DFT results

Q: What does DD-r2SCAN give for the Al-O pair (Al_Y–O_i) in cubic Y2O3 (#206) (ground-state configuration in each charge state) (remark: not checked against measurements)?
A: The defect relaxation volume for q = 0 is -7.6 Å³, the (dE_f/dε_∥)_min over orientations, (001) biaxial strain, tension positive, q = 0 is 47 meV/%, the max. slope of formation energy vs. (001) biaxial tensile strain across orientational variants of the defect, charge 0 is 91 meV/%, the strain derivative of the defect formation energy for uniaxial stress along [110] (tensile strain positive), charge state 0, minimum over defect orientations is -2 meV/% and the dE_f/dε for uniaxial stress ∥ [110] (ε > 0 in tension, q = 0, max. over orientations) is 58 meV/%.

Q: What does hybrid DFT (HSE06) give for the Sn-Te pair (SnSi–TeSi) in diamond cubic Si (ground-state configuration in each charge state)?
A: The relaxation volume (charge state +2, electron reservoir at the VBM) is 24.7 Å³, the relaxation volume in charge state +2 with the Fermi level at the conduction band minimum is 19.0 Å³, the dΔE_f/dε for (001) in-plane biaxial strain (positive in tension), q = +2, εF = 0 at the VBM is -190 meV/%, the minimum ∂E_form/∂ε over orientations, uniaxial tension along [110] with lateral relaxation, charge state +2, Fermi level at Ev is -94 meV/% and the max. dE_f/dε over orientations (uniaxial stress ∥ [110], tensile ε > 0, q = +2, EF = E_VBM) is -84 meV/%.

Q: What does DFT (r2SCAN) give for the V_Al–Ar complex in AlTi2C (#194) (Ar coordinated by 6 Ti and 6 Al) (remark: rough, from a coarse k-mesh)?
A: The V_rel is 5.1 Å³.

Task: estimate the DFT (r2SCAN) result for the Cl-vacancy pair (ClO–VCu) in Cu2O (#224) (ground-state configuration in each charge state) (remark: not checked against measurements).
Answer: defect relaxation volume for q = 0 -0.3 Å³, slope of the defect formation energy versus biaxial strain in the (001) plane (tensile positive) for charge state 0 1 meV/%, strain derivative of the defect formation energy for uniaxial stress along [110] (tensile strain positive), charge state 0, minimum over defect orientations -3 meV/% and dE_f/dε for uniaxial stress ∥ [110] (ε > 0 in tension, q = 0, max. over orientations) 3 meV/%

Q: What does DFT (r2SCAN) give for the Li-Mg pair (LiGa–MgGa) in wurtzite GaN (ground-state configuration in each charge state) (remark: the pair may not be bound; not checked against measurements)?
A: The relaxation volume (charge state -3, electron reservoir at the VBM) is 5.4 Å³, the relaxation volume in charge state -3 with the Fermi level at the conduction band minimum is -11.7 Å³, the dΔE_f/dε for (001) in-plane biaxial strain (positive in tension), q = -3, εF = 0 at the VBM is -51 meV/%, the minimum ∂E_form/∂ε over orientations, uniaxial tension along [100] with lateral relaxation, charge state -3, Fermi level at Ev is -19 meV/% and the max. dE_f/dε over orientations (uniaxial stress ∥ [100], tensile ε > 0, q = -3, EF = E_VBM) is -14 meV/%.

Task: estimate the DFT (r2SCAN) result for P on Si's site next to a vacancy of Hf in HfSiO4 (I41/amd) (in its lowest form at each charge) (remark: not checked against measurements).
Answer: relaxation volume (charge state -1, electron reservoir at the VBM) 3.3 Å³, relaxation volume in charge state -1 with the Fermi level at the conduction band minimum -0.7 Å³, dΔE_f/dε for (001) in-plane biaxial strain (positive in tension), q = -1, εF = 0 at the VBM -52 meV/%, minimum ∂E_form/∂ε over orientations, uniaxial tension along [100] with lateral relaxation, charge state -1, Fermi level at Ev -87 meV/% and max. dE_f/dε over orientations (uniaxial stress ∥ [100], tensile ε > 0, q = -1, EF = E_VBM) 37 meV/%

Q: What does DFT (r2SCAN) give for the Y-Y pair (YLa–YLa) in A-type La2O3 (ground-state configuration in each charge state) (remark: not checked against measurements)?
A: The defect relaxation volume for q = 0 is -14.2 Å³, the slope of the defect formation energy versus biaxial strain in the (001) plane (tensile positive) for charge state 0 is 142 meV/%, the strain derivative of the defect formation energy for uniaxial stress along [100] (tensile strain positive), charge state 0, minimum over defect orientations is 27 meV/% and the dE_f/dε for uniaxial stress ∥ [100] (ε > 0 in tension, q = 0, max. over orientations) is 28 meV/%.

Task: estimate the hybrid DFT (HSE06) result for interstitial C next to interstitial F in 4H-SiC (P63mc) (in its lowest form at each charge) (remark: not checked against measurements).
Answer: relaxation volume (charge state -2, electron reservoir at the VBM) 17.9 Å³, relaxation volume in charge state -2 with the Fermi level at the conduction band minimum 17.1 Å³, dΔE_f/dε for (001) in-plane biaxial strain (positive in tension), q = -2, εF = 0 at the VBM -485 meV/%, minimum ∂E_form/∂ε over orientations, uniaxial tension along [100] with lateral relaxation, charge state -2, Fermi level at Ev -258 meV/% and max. dE_f/dε over orientations (uniaxial stress ∥ [100], tensile ε > 0, q = -2, EF = E_VBM) -159 meV/%

Q: What does DFT (r2SCAN) give for a S interstitial (S_i) in Mo2C (#60) (most stable, S-for-C kick-out, S surrounded by 6 Mo, host C relaxed off lattice sites) (remark: rough, from a coarse k-mesh)?
A: The V_rel is 15.2 Å³.

Task: estimate the hybrid DFT (HSE06) result for the Ca-vacancy pair (CaSc–VSc) in C-type Sc2O3 (ground-state configuration along the migration path) (remark: the pair may not be bound; a rival form or path lies close; not checked against measurements).
Answer: relaxation volume (charge state -4, electron reservoir at the VBM) 20.7 Å³ and relaxation volume in charge state -4 with the Fermi level at the conduction band minimum 15.5 Å³

Task: estimate the RPBE result for the Au-vacancy pair (AuTa–VTa) in WC-type TaN (ground-state configuration along the migration path) (remark: a rival form or path lies close; not checked against measurements).
Answer: V_rel 0.4 Å³

Task: estimate the DFT (r2SCAN) result for the N-Zr pair (NO–ZrAl) in α-Al2O3 (ground-state configuration in each charge state) (remark: not checked against measurements).
Answer: relaxation volume (charge state +1, electron reservoir at the VBM) 12.6 Å³ and relaxation volume in charge state +1 with the Fermi level at the conduction band minimum 20.6 Å³